DFT-r2SCAN run on YCu4Ag (F-43m) finished: ε2 at 3 eV excluding the intraband (Drude) term = 9.2, ε2 at 5 eV excluding the intraband (Drude) term = 5.5
DFT-HSE06 run on BaGaGeH (P3m1) finished: computed bandgap = 0.87 eV
r2SCAN shifted to the HSE06 gap run on Ca3Cu3(PO4)4 (P2_1/c) finished: index of refraction at 12° to the a-axis for a wavelength of 589 nm = 1.66, index of refraction for b-polarized light (589 nm) = 1.72, n (λ = 589 nm, E at 16° to c) = 1.76
DFT-r2SCAN run on antiperovskite Mg3SbN finished: ΔE(VB1–VB2) = 0.00 eV
DFT-HSE06 run on Ba2FeWO6 (R-3m) finished: computed direct band gap = 2.40 eV, bandgap calculated with spin–orbit coupling (SOC) = 2.26 eV
DFT-r2SCAN run on Sr2Au2In (P4/mbm) finished: reflectance at 450 nm = 52 %, reflectance at 550 nm = 52 %, reflectance at 633 nm = 52 %, reflectance at 650 nm = 52 %
DFT-r2SCAN run on VMo3 (Fm-3m) finished: stiffness coefficient c11 = 464 GPa, stiffness coefficient c12 = 155 GPa, stiffness coefficient c44 = 86.2 GPa
r2SCAN+rVV10 run on Sr5Bi3 (P63/mcm) finished: incompressibility = 31 GPa
r2SCAN with spin–orbit coupling run on GeAs2O7 (P-1) finished: valence-band spin splitting = 0.00 meV, spin-splitting parameter α of the valence band = 0.00 eV Å, spin splitting of the conduction band = 0.00 meV, coefficient α of the linear-in-k spin splitting in the conduction band = 0.00 eV Å
DFT-r2SCAN run on Co3Rh2Ga8 (Cmmm) finished: ωp = 4.43 eV, square root of the mean-square Fermi velocity = 5.27 ×10⁵ m/s, ρ0 × λ = 14.0 ×10⁻¹⁶ Ω m², minimum plasma energy ħω_p = 3.43 eV, maximum plasma frequency = 5.23 eV, best-axis ρλ = 10.3 ×10⁻¹⁶ Ω m²
r2SCAN+rVV10 shifted to the HSE06 gap run on C15H18ClF2NO (C2) finished: index of refraction for b-polarized light (589 nm) = 1.67, index of refraction at 9° to the a-axis for a wavelength of 589 nm = 1.71, refractive index at 589 nm for light polarized nearly perpendicular to the ab plane = 1.77
DFT-r2SCAN run on Zr3Au5 (P4/mmm) finished: computed bandgap = 0.00 eV
DFT-r2SCAN run on TaCoCuAl (F-43m) finished: wavelength at the reflectance minimum = 410 nm, dip reflectance = 45 %
r2SCAN+U run on (NH4)2NaCrF6 (Fm-3m) finished: CBM effective mass = 3.70 mₑ
r2SCAN+rVV10 run on CmOI (P4/nmm) finished: electron density-of-states effective mass = 2.5 mₑ, electron effective density of states (Nc) at room temperature = 1e+20 cm^-3, separation between the lowest conduction band and the next one of the same spin = 0.22 eV, mh* = 1.1 mₑ, valence-band density-of-states effective mass = 6.4 mₑ, valence band effective density of states Nv at room temperature = 4.1e+20 cm^-3
r2SCAN with spin–orbit coupling run on Na4PbGe2S6 (C2) finished: valence-band spin splitting = 2 meV, spin splitting of the conduction band = 420 meV